GeInNi (F-43m); r2SCAN meta-GGA; n(Ge 4s) per atom summed over filled states 1.4; Ge 4s-band center vs. E_F (occupied states) -8.53 eV; n(Ge 4p) per atom summed over filled states 2.8; Ge 4p-band center vs. E_F (occupied states) -3.53 eV
Ba3MnO9Sb2 (P-3m1); r²SCAN+U; n(Sb 5p) per atom summed over filled states 1.1; centre of gravity of the occupied Sb 5p states with respect to the top of the valence band -5.88 eV; n(O 2p) per atom summed over filled states 5.2; centre of gravity of the occupied O 2p states with respect to the top of the valence band -3.29 eV
Bi(TeO3)I (P21/c); r²SCAN+rVV10; n(Te 5p) per atom summed over filled states 1.9; centre of gravity of the occupied Te 5p states with respect to the top of the valence band -4.72 eV; n(I 5p) per atom summed over filled states 5.4; centre of gravity of the occupied I 5p states with respect to the top of the valence band -0.86 eV; n(O 2p) per atom summed over filled states 5.0; centre of gravity of the occupied O 2p states with respect to the top of the valence band -3.36 eV
BiPt2Zr2 (P4/mbm); r2SCAN meta-GGA; n(Zr 4d) per atom summed over filled states 3.0; Zr 4d-band center vs. E_F (occupied states) -3.04 eV; n(Pt 5d) per atom summed over filled states 8.9; Pt 5d-band center vs. E_F (occupied states) -4.10 eV; n(Bi 6s) per atom summed over filled states 1.8; Bi 6s-band center vs. E_F (occupied states) -11.48 eV